Simulation summary

C$_2$PN$_3$Cl$_4$ (Cmcm); r²SCAN+rVV10 shifted to the HSE06 gap; zero-frequency electronic refractive index: 1.79; electronic part of the relative permittivity (ε$_{el}$): 3.19; index of refraction at 589 nm: 1.82; Δn(λ → ∞): 0.222; birefringence value (Δn) at λ = 589 nm: 0.245; Abbe number: 31
C6H6O2S (P21/c); r²SCAN+rVV10; elastic constant C$_{46}$: -1.9 GPa
PdAgTe (P4/nmm); HSE06 hybrid DFT; bandgap calculated with spin–orbit coupling (SOC): 0.00 eV
BaMg2Si2 (I4/mmm); r2SCAN meta-GGA; resistivity–mean free path product along the worst axis: 77.4 ×10⁻¹⁶ Ω m²
ZrHf$_2$N (Pnna); r2SCAN meta-GGA; bandgap calculated with spin–orbit coupling (SOC): 0.00 eV
Pd$_2$ScLa (P4/mmm); r2SCAN meta-GGA; hyperbolic window width: 0.00 eV; absorptive part ε$_2$ of the interband dielectric function averaged from 800 to 2500 nm: 22
Al$_2$ZnAu$_7$ (I4/mmm); r2SCAN meta-GGA; 5d-projected electron count per Au site in the occupied bands: 9.7; centre of gravity of the occupied Au 5d states with respect to the Fermi energy: -4.92 eV; 3d-projected electron count per Zn site in the occupied bands: 10; centre of gravity of the occupied Zn 3d states with respect to the Fermi energy: -7.73 eV; 3p-projected electron count per Al site in the occupied bands: 2.5; centre of gravity of the occupied Al 3p states with respect to the Fermi energy: -4.18 eV
KBi2SbO6 (R3), 121Sb Mössbauer spectrum; r2SCAN meta-GGA; δ(Sb) relative to InSb: 7.37 mm/s; Sb quadrupole coupling constant: -0.75 mm/s; EFG V$_{zz}$ (Sb): 1.70 ×10²¹ V/m²; quadrupole asymmetry parameter for antimony: 0.00
IrRuScSi$_2$ (I-4m2); r2SCAN meta-GGA; Fermi-level DOS projected onto Sc 3d orbitals (per eV per Sc atom): 0.50; Fermi-level DOS projected onto Ru 4d orbitals (per eV per Ru atom): 0.34; Fermi-level DOS projected onto Ir 5d orbitals (per eV per Ir atom): 0.20; Fermi-level DOS projected onto Si 3p orbitals (per eV per Si atom): 0.12
Au$_2$Pt$_7$La$_3$ (R-3m); r2SCAN meta-GGA; 5d-projected electron count per Au site in the occupied bands: 9.6; centre of gravity of the occupied Au 5d states with respect to the Fermi energy: -4.85 eV
MnHf$_2$ (Cmcm); r2SCAN meta-GGA; EFG V$_{zz}$ (Mn): 1.31 ×10²¹ V/m²; quadrupole asymmetry parameter for manganese: 0.72; magnitude of C$_Q$(Mn): 10.5 MHz; highest Mn NQR frequency: 2.89 MHz
KFeBP2O8(OH) (P21/c); r²SCAN+U; B/G: 1.52; v$_l$: 5.18 km s⁻¹; S-wave velocity V$_S$: 3.07 km s⁻¹; mean sound speed: 3.40 km s⁻¹; Debye temperature T$_D$: 441 K; amorphous limit of the lattice thermal conductivity: 1.2 W/m-K